First-principles data

Q: What does transition-state theory on rev-vdW-DF2//r²SCAN+rVV10 (no better than guessing on published processes) give for the initial uptake of MoO2Cl2 after the inhibitor acetylacetone (enol) (100 Pa; a layer with a one-molecule gap in each cell wherever it stays) on bare Cu(111) versus amorphous HfO2 with 6.7 OH per nm² (precursor at 10 Pa) (remark: this method missed its lab check on sticking probabilities; first steps on ideal surfaces, not a film's selectivity; one patch of a glass that a learned potential made; the limits are for a further step that takes 1 s or no time; this approach missed its lab check on selectivity; uptake on Cu(111) may be too high; uptake on HfO2 is rough)?
A: The lower limit of log10 r_uptake(Cu(111)) − log10 r_uptake(HfO2) at 250 °C is -5.1 and the upper end of the range of log10(rate on Cu(111) / rate on HfO2) for uptake at 250 °C is 0.9.